Calculated properties

We ran DFT-HSE06 on C15H16BrNO5 in P-1 and found that its calculated band gap is 3.53 eV.
We ran r2SCAN+rVV10 on HgI2Pb2S2 in C2/m and found that its calculated band gap is 2.40 eV.